| crystal | case | theory | remark | IP − IP_bare (each from the bulk valence band edge and averaged over both faces) [eV] |
|---|---|---|---|---|
| unsupported (101) nanosheet comprising 8 cationic layers of orthorhombic Pca21-ZrO2 | polar c axis, coverage of 3 H2O per 37 Å² on each face | one-shot HSE06 on r2SCAN+rVV10 orbitals and geometries | not checked against measurements; the bare film is only metastable; it may have no barrier to the lower form; sensitive to the arrangement of H; only metastable | -0.46 |
| free-standing HfO2 slab (parent phase: tetragonal P42/nmc, orientation: (001), cation layers: 6) | H2O adsorbed on both surfaces at 4 per 25 Å² each, indexed to lattice parameters 3.6, 3.6 and 5.2 Å | one-shot HSE06 on r2SCAN+rVV10 orbitals and geometries | not checked against measurements; the bare film is only metastable; it may have no barrier to the lower form; some molecules are loosely bound and turn easily; sensitive to the arrangement of H; only metastable | -0.77 |